First-principles data

Q: What does r²SCAN+rVV10 give for HfCl4 adsorbed on a full inhibitor layer of 1-hexyne (bound by BuCCH → C6H9* + ½ H2; 6.1 per nm²) on clean Cu(111) surface (lateral cell area: 1.48 nm²) (remark: not checked against measurements)?
A: The ΔE_ads for the molecularly adsorbed state (negative = stable) is -0.31 eV.

Q: What does r²SCAN+rVV10 give for bis(2,4-dimethylpentadienyl)ruthenium adsorbed on amorphous HfO2 with 6.7 OH per 100 Å² of surface (lateral cell area: 1.19 nm²) (remark: not checked against measurements; one patch of a glass that a learned potential made)?
A: The ΔE_ads for the molecularly adsorbed state (negative = stable) is -1.49 eV.

Task: estimate the r²SCAN+rVV10 result for bis(ethylcyclopentadienyl)ruthenium adsorbed on a full inhibitor layer of 1,3-dimethylimidazol-2-ylidene (bound by IMe → C5H7N2* + ½ H2; 3.4 per nm²), less one molecule per cell, on bare TiN(100) (1.78 nm² cell) (remark: not checked against measurements).
Answer: ΔE_ads for the molecularly adsorbed state (negative = stable) -0.98 eV

Task: estimate the HSE06-D3(BJ)//r²SCAN+rVV10 result for H2 adsorbed on β-Si3N4(0001) with 6.0 OH and 6.0 NH per nm², carrying the product of O-H* + MoO2(acac)2 → O-MoO2(acac)* + Hacac (lateral cell area: 1.50 nm²) (remark: not checked against measurements; the slab has a lower form).
Answer: ΔE_ads for the molecularly adsorbed state (negative = stable) -0.06 eV

Q: What does rev-vdW-DF2//r²SCAN+rVV10 give for bis(cyclopentadienyl)dihydridomolybdenum adsorbed on a full inhibitor layer of bis(dimethylamino)dimethylsilane (bound by SiMe2(NMe2)2 + H* → SiC4H12N* + C2H7N; 2.1 per nm²), less one molecule per cell, on amorphous SiO2 with 4.1 OH per 100 Å² of surface (lateral cell area: 1.45 nm²) (remark: not checked against measurements; one patch of a glass that a learned potential made; the reference layer relaxed to a lower form; the slab has a lower form)?
A: The ΔE_ads for the molecularly adsorbed state (negative = stable) is -0.68 eV.

Task: estimate the r²SCAN+rVV10 result for (cyclopentadienyl)tris(dimethylamido)hafnium adsorbed on a full inhibitor layer of trimethylamine (bound by NMe3 → C3H8N* + ½ H2; 3.4 per nm²) on clean W(110) surface (lateral cell area: 1.48 nm²) (remark: not checked against measurements).
Answer: ΔE_ads for the molecularly adsorbed state (negative = stable) -0.77 eV

Task: estimate the optB88-vdW//r²SCAN+rVV10 result for bis(ethylcyclopentadienyl)ruthenium adsorbed on a full inhibitor layer of butylamine (bound by BuNH2 → C4H10N* + ½ H2; 2.5 per nm²) on bare Ru(0001) (1.57 nm² cell) (remark: not checked against measurements).
Answer: ΔE_ads for the molecularly adsorbed state (negative = stable) -1.04 eV

Q: What does HSE06-D3(BJ)//r²SCAN+rVV10 give for tetrakis(dimethylamido)molybdenum adsorbed on a full inhibitor layer of bis(dimethylamino)dimethylsilane (bound by SiMe2(NMe2)2 + H* → SiC4H12N* + C2H7N; 1.8 per nm²) on amorphous Al2O3 with 7.2 OH per 100 Å² of surface (lateral cell area: 1.11 nm²) (remark: not checked against measurements; one patch of a glass that a learned potential made; the slab has a lower form)?
A: The ΔE_ads for the molecularly adsorbed state (negative = stable) is -0.68 eV.

Q: What does r²SCAN+rVV10 give for Mo(CO)6 adsorbed on a full inhibitor layer of methanesulfonic acid (bound by MeSO3H → CH3SO3* + ½ H2; 5.9 per nm²), less one molecule per cell, on clean Mo(110) surface (lateral cell area: 1.54 nm²) (remark: not checked against measurements; the reference layer relaxed to a lower form)?
A: The ΔE_ads for the molecularly adsorbed state (negative = stable) is -0.46 eV.

Task: estimate the rev-vdW-DF2//r²SCAN+rVV10 result for tetrakis(dimethylamido)hafnium adsorbed on a full inhibitor layer of pyridine (bound by pyridine → C5H4N* + H*; 3.8 per nm²), less one molecule per cell, on bare C54-TiSi2(001) (1.57 nm² cell) (remark: not checked against measurements; the slab has a lower form).
Answer: ΔE_ads for the molecularly adsorbed state (negative = stable) -0.83 eV